Calculated properties

Cu1 Se2 Zn1 in R3m, -2% (0001) biaxial strain | PET-OMat-S (machine-learned potential) | volume per atom 22 Å3/atom